Q: What does PBE0-D3(BJ)//ωB97X-D3(BJ) give for gaseous MoOCl(OiPr) (name: chloro(isopropoxo)oxomolybdenum) (remark: not checked against measurements)?
A: The IE_v is 8.39 eV, the adiabatic ionization energy is 7.95 eV, the vertical electron affinity (VEA) is 1.22 eV, the EA_ad is 1.38 eV and the anion vertical electron detachment energy (VEDE) is 1.53 eV.

Q: What does ωB97M-V//ωB97X-D3(BJ) give for gaseous IrOBr3 (name: tribromooxoiridium) (remark: not checked against measurements)?
A: The IE_v is 9.79 eV, the adiabatic ionization energy is 9.67 eV, the vertical electron affinity (VEA) is 3.07 eV, the EA_ad is 3.69 eV and the anion vertical electron detachment energy (VEDE) is 4.47 eV.

Task: estimate the r²SCAN-D4//ωB97X-D3(BJ) result for gaseous BMe2(AsH3) (name: (arsine)dimethylboron) (remark: not checked against measurements; the neutral has a lower form).
Answer: IE_v 5.99 eV, adiabatic ionization energy 5.54 eV and EA_ad (rearranged anion structure) 3.22 eV

Q: What does PBE0-D3(BJ)//ωB97X-D3(BJ) give for gaseous VOF (name: fluorooxovanadium) (remark: not checked against measurements)?
A: The IE_v is 9.51 eV, the adiabatic ionization energy is 8.85 eV, the vertical electron affinity (VEA) is 1.56 eV, the EA_ad is 1.65 eV and the anion vertical electron detachment energy (VEDE) is 1.75 eV.

Task: estimate the CCSD(T)//ωB97X-D3(BJ) result for gaseous Se(OEt) (name: ethoxoselenium) (remark: not checked against measurements).
Answer: IE_v 8.75 eV, adiabatic ionization energy 8.57 eV, vertical electron affinity (VEA) 1.59 eV, EA_ad 1.87 eV and anion vertical electron detachment energy (VEDE) 1.97 eV

Q: What does B2GP-PLYP-D3(BJ)//ωB97X-D3(BJ) give for gaseous GeH(NH2)3 (name: triaminogermane) (remark: not checked against measurements)?
A: The IE_v is 9.17 eV and the adiabatic ionization energy is 8.56 eV.

Task: estimate the B2GP-PLYP-D3(BJ)//ωB97X-D3(BJ) result for gaseous Fe(iPr-amd) (name: (N,N'-diisopropylacetamidinato)iron) (remark: not checked against measurements; a ground state's spin is unsure).
Answer: IE_v 6.00 eV, adiabatic ionization energy 5.72 eV and EA_ad 0.25 eV

Task: estimate the B2GP-PLYP-D3(BJ)//ωB97X-D3(BJ) result for gaseous GaH2(SiMe3) (name: dihydrido(trimethylsilyl)gallium) (remark: not checked against measurements).
Answer: IE_v 8.81 eV, adiabatic ionization energy 7.90 eV, vertical electron affinity (VEA) 0.31 eV, EA_ad 0.50 eV and anion vertical electron detachment energy (VEDE) 0.99 eV

Q: What does PBE0-D3(BJ)//ωB97X-D3(BJ) give for gaseous SF3Cl (name: chlorotrifluorosulfur) (remark: not checked against measurements)?
A: The IE_v is 11.98 eV, the adiabatic ionization potential (cation consists of loosely bound fragments) is 10.44 eV, the vertical electron affinity (VEA) is 0.58 eV and the anion vertical electron detachment energy (VEDE) is 4.30 eV.

Task: estimate the PBE0-D3(BJ)//ωB97X-D3(BJ) result for gaseous InHEt2 (name: diethylhydridoindium) (remark: not checked against measurements).
Answer: IE_v 8.39 eV, adiabatic ionization energy 7.62 eV, EA_ad 0.38 eV and anion vertical electron detachment energy (VEDE) 1.05 eV

Task: estimate the B2GP-PLYP-D3(BJ)//ωB97X-D3(BJ) result for gaseous Zr(MeCp) (name: (methylcyclopentadienyl)zirconium) (remark: not checked against measurements; a ground state's spin is unsure; an electronic state is unsure).
Answer: IE_v 5.10 eV, adiabatic ionization energy 5.10 eV, vertical electron affinity (VEA) 0.75 eV and EA_ad 0.79 eV

Q: What does PBE0-D3(BJ)//ωB97X-D3(BJ) give for gaseous Pt(OH) (name: hydroxoplatinum) (remark: not checked against measurements)?
A: The IE_v is 9.22 eV, the adiabatic ionization energy is 9.15 eV, the vertical electron affinity (VEA) is 1.73 eV, the EA_ad is 1.74 eV and the anion vertical electron detachment energy (VEDE) is 1.80 eV.

Q: What does PBE0-D3(BJ)//ωB97X-D3(BJ) give for gaseous SiH3(OCH2CF3) (name: (2,2,2-trifluoroethoxy)silane) (remark: not checked against measurements)?
A: The IE_v is 10.83 eV and the adiabatic ionization potential (cation consists of loosely bound fragments) is 10.31 eV.

Task: estimate the PBE0-D3(BJ)//ωB97X-D3(BJ) result for gaseous Sn(SiH3)3 (name: tris(silyl)tin) (remark: not checked against measurements).
Answer: IE_v 7.42 eV, adiabatic ionization energy 6.79 eV, vertical electron affinity (VEA) 1.70 eV, EA_ad 2.56 eV and anion vertical electron detachment energy (VEDE) 3.26 eV

Q: What does B2GP-PLYP-D3(BJ)//ωB97X-D3(BJ) give for gaseous AsO2Br (name: bromodioxoarsenic) (remark: not checked against measurements)?
A: The IE_v is 11.92 eV, the adiabatic ionization energy is 11.36 eV, the vertical electron affinity (VEA) is 1.50 eV, the EA_ad is 2.98 eV and the anion vertical electron detachment energy (VEDE) is 3.87 eV.

Q: What does PBE0-D3(BJ)//ωB97X-D3(BJ) give for gaseous RuF(CO)2 (name: dicarbonylfluororuthenium) (remark: not checked against measurements)?
A: The IE_v is 9.85 eV, the vertical electron affinity (VEA) is 2.24 eV, the EA_ad is 2.46 eV and the anion vertical electron detachment energy (VEDE) is 2.63 eV.

Task: estimate the PBE0-D3(BJ)//ωB97X-D3(BJ) result for gaseous GeH2F2 (name: difluorogermane).
Answer: IE_v 12.62 eV

Task: estimate the r²SCAN-D4//ωB97X-D3(BJ) result for gaseous GeH2 (name: germylene) (remark: this method's mean absolute error is over its lab check's limit).
Answer: IE_v 9.43 eV

Task: estimate the ωB97M-V//ωB97X-D3(BJ) result for gaseous Al(CH2tBu)Cl2 (name: dichloro(neopentyl)aluminium).
Answer: IE_v 10.14 eV and adiabatic ionization energy 9.19 eV

Task: estimate the r²SCAN-D4//ωB97X-D3(BJ) result for gaseous BaS (name: barium monosulfide) (remark: not checked against measurements).
Answer: IE_v 6.65 eV, adiabatic ionization energy 6.42 eV, vertical electron affinity (VEA) 0.72 eV, EA_ad 0.81 eV and anion vertical electron detachment energy (VEDE) 0.80 eV

Q: What does ωB97M-V//ωB97X-D3(BJ) give for gaseous Mo(NtBu)(NMe2)2 (name: (tert-butylimido)bis(dimethylamido)molybdenum) (remark: not checked against measurements; a ground state's spin is unsure)?
A: The IE_v is 5.71 eV, the adiabatic ionization energy is 5.68 eV and the EA_ad is 0.64 eV.

Q: What does CCSD(T)//ωB97X-D3(BJ) give for gaseous SeHF (name: fluorohydridoselenium) (remark: not checked against measurements)?
A: The IE_v is 9.95 eV, the adiabatic ionization energy is 9.86 eV, the vertical electron affinity (VEA) is 0.08 eV and the anion vertical electron detachment energy (VEDE) is 2.46 eV.

Q: What does PBE0-D3(BJ)//ωB97X-D3(BJ) give for gaseous GaMe2(OtBu) (name: (tert-butoxo)dimethylgallium) (remark: not checked against measurements)?
A: The IE_v is 9.00 eV and the adiabatic ionization energy is 8.31 eV.

Q: What does CCSD(T)//ωB97X-D3(BJ) give for gaseous SnS2 (name: tin disulfide) (remark: not checked against measurements)?
A: The IE_v is 9.64 eV, the adiabatic ionization energy is 9.62 eV, the vertical electron affinity (VEA) is 1.02 eV, the EA_ad is 2.27 eV and the anion vertical electron detachment energy (VEDE) is 2.90 eV.